amorphous SiO2 with 4.1 OH per nm², reaction O-H* + O-BCl2* → (O)2BCl* + HCl (later ligand exchange; following O-H* + BCl3 → O-BCl2* + HCl; the grafted B is bonded to one O and one OH of the surface), 1.45 nm² cell by RPBE//r²SCAN+rVV10 (remark: r2SCAN+rVV10 missed its lab check on barriers; one patch of a glass that a learned potential made) → Ea 0.57 eV, activation energy of the reverse reaction starting from the adsorbed products 1.01 eV
Si(111) with a monolayer of H (one on each outermost Si atom), etch step (*Si)3Si(OH) + H2O(g) → (*Si)2Si(OH)2 + *SiH (H2O breaking the Si-Si back bond), cell area 1.15 nm² by HSE06-D3(BJ)//r²SCAN+rVV10 (remark: r2SCAN+rVV10 missed its lab check on barriers) → reaction barrier measured from the adsorbed initial state 2.07 eV, transition-state energy minus the sum of the isolated reactant energies 1.62 eV, backward barrier 1.65 eV